Calculated properties

AlLi<sub>2</sub>Zn (#225)
functional: r²SCAN
width of the hyperbolic range of photon energy: 0.00 eV
chroma C*: 9
lightness L*: 88
redness a*: -4
yellowness b*: -8
least plasma energy over polarisations: 8.35 eV

SbTeTh<sub>2</sub> (#225)
functional: r²SCAN+rVV10
width of the hyperbolic range of photon energy: 0.00 eV
chroma C*: 7
lightness L*: 70
redness a*: 3
yellowness b*: -6
least plasma energy over polarisations: 4.20 eV

Ba<sub>7</sub>Ga<sub>4</sub>Sb<sub>9</sub> (#59)
functional: r²SCAN+rVV10
width of the hyperbolic range of photon energy: 0.44 eV
chroma C*: 2
lightness L*: 70
redness a*: -1
yellowness b*: -1
least plasma energy over polarisations: 0.08 eV

LiY2Si2 (P4/mbm)
functional: r²SCAN
width of the hyperbolic range of photon energy: 0.00 eV
lightness L*: 72
yellowness b*: -1
least plasma energy over polarisations: 2.50 eV
plasmonic quality −ε1/ε2 at 300 nm: 0.10
contrast of the reflectance between polarisations at 300 nm: 2 points